Calculated properties

crystal & system & theory & remark & result \\
\hline
(10$\bar{1}$4)-oriented NiCl$_{2}$ surface & reaction Ni* + 2 Cl* + 2 Hacnac(g) → Ni vacancy + Ni(acnac)2(g) + 2 HCl(g) (acnac = 4-iminopent-2-en-2-olate) at a top Ni atom (originally bonded to 5 Cl), in-plane supercell area: 1.44 nm2 & HSE06-D3(BJ)//r2SCAN+rVV10 & r2SCAN+rVV10 missed its lab check on which materials etch & overall reaction energy, normalised to the number of atoms removed 2.68 eV \\
Al(CH3)Cl2* → AlCl2* + CH3* on aluminum-terminated D0₂₃-phase ZrAl3(110) & - & r2SCAN+rVV10//rev-vdW-DF2 & this method puts whole depositions too far uphill & energy of reaction with all species adsorbed separately 0.40 eV \\